{"formula": "SiC", "sg": "Imm2", "case": "at 2 GPa", "xc": "GLLB-SC", "computed Eg^dir [eV]": 1.970, "lab value": "SiC (3C, F-43m) at ambient pressure: smallest direct gap = 6.0 eV (298 K)"}
{"formula": "BaZnTe2O7", "sg": "Ama2", "case": "-3% biaxial strain in the (001) plane, other dimensions held", "xc": "DD-r²SCANH", "computed Eg^dir [eV]": 4.872}
{"formula": "N2SiZn", "sg": "No. 160", "xc": "hybrid DFT (HSE06)", "computed Eg^dir [eV]": 2.019}
{"formula": "ILaTe", "sg": "No. 129", "xc": "MS1", "computed Eg^dir [eV]": 1.031}
{"formula": "AlGaInN3", "sg": "No. 156", "case": "at a pressure of 5 GPa", "xc": "r²SCANh", "computed Eg^dir [eV]": 1.957}
{"formula": "ordered In0.4Al0.6N", "sg": "No. 166", "case": "at a pressure of 2.5 GPa", "xc": "DFT (r2SCAN)", "computed Eg^dir [eV]": 3.021}
{"formula": "LaIrH6", "sg": "R-3m", "xc": "hybrid DFT (HSE06)", "computed Eg^dir [eV]": 4.053}
{"formula": "ordered Ge0.125Si0.875", "sg": "No. 8", "case": "ε_biax = -2.4% in the (001) plane, all other strains zero", "xc": "HLE17", "computed Eg^dir [eV]": 1.781}
{"formula": "Br3Mg3P", "sg": "No. 6", "case": "fixed Mg3PCl3 cell", "xc": "SCAN", "computed Eg^dir [eV]": 2.576}
{"formula": "Cl6Cu2Sn", "sg": "No. 146", "case": "(0001) plane strained biaxially by -3%", "xc": "HSE06+D3(BJ)", "computed Eg^dir [eV]": 2.395, "total energy per atom referenced to zero strain [meV/atom]": 9.670, "mean in-plane stress (negative in compression) [GPa]": -2.483}
{"formula": "CCdN2", "sg": "No. 166", "xc": "DFT (r2SCAN)", "computed Eg^dir [eV]": 2.787}
{"formula": "MgAcGeBr", "sg": "R-3m", "case": "at 1 GPa", "xc": "r²SCAN+D3(BJ)", "computed Eg^dir [eV]": 1.292}